Cu7LaO12 (space group Im-3, no. 204)
functional: PBEsol+DMFT
largest lasting moment of a d shell in the paramagnet: 0.158 μB
largest instantaneous moment of a d shell: 0.984 μB

Al2S2Se (space group I41md, no. 109)
functional: GGA-PBEsol
hole mass (harmonic mean over directions): 1.837 m_e
shear modulus (Hill average): 19.49 GPa
Young's modulus (Hill average): 47.80 GPa
elastic constant C11: 70.22 GPa
elastic constant C12: 10.37 GPa
elastic constant C13: 13.40 GPa